First-principles data

Crystal  Symmetry  System  Method  Result  expt.
Ti₄Ru₅Sn intermetallic  P4/mmm, #123  (110) facet, 6.5 Å thick  r2SCAN  work function 4.63 eV  -
Ir₄Ni₅ intermetallic  I4/mmm, #139  -  r2SCAN  volume 12.3 Å³ per atom  -
Sr₄ZnIn intermetallic  P4/mmm, #123  (110) facet, 8.4 Å thick  r2SCAN  surface energy 0.48 J/m²  -
SrGeOSe₂  P2₁2₁2₁, #19  (100) facet, 9.3 Å thick  r2SCAN  theoretical smallest direct gap 2.175 eV  bulk SrGeOSe2 (orthorhombic, P212121): band gap 3.16 eV